Computed values

| Formula | Functional | Remark | Result |
|---|---|---|---|
| single Mo adatom on Al(111) with 0.25 ML Ta substituted into the top layer | r2SCAN+rVV10 | the added element's arrangement is assumed | nearest Ta neighbor distance at the minimum-energy binding site 2.35 angstrom; perpendicular height over the clean surface's highest atom, in the most favorable site 1.63 angstrom; Bader charge at the lowest-energy site -1.51 e; Hirshfeld spin moment (absolute value) of the adsorbed atom at its global-minimum adsorption site 0.00 μB |
| one adsorbed Sn atom on an Ta(100) substrate | r2SCAN+rVV10 | - | shortest distance to an Ta atom at the transition state of the lowest-barrier hop 2.74 angstrom; elevation above the unadsorbed surface's outermost atom at the activated state of the easiest hop 1.95 angstrom; q_Bader at the saddle point of the easiest hop -0.43 e; unsigned Hirshfeld spin moment of the adatom in the transition state for the easiest hop 0.00 μB |